DFT (r2SCAN) predicts that interstitial hydrogen at the (103)/[010] symmetric tilt boundary in MoSi<sub>2</sub> (C11b structure) (ground-state interstitial site, Γ = 1/0.99 atoms/nm²) (remark: not checked against measurements) has an energy of the segregated solute minus that of the solute at an interstitial site in bulk MoSi<sub>2</sub> of 0.05 eV.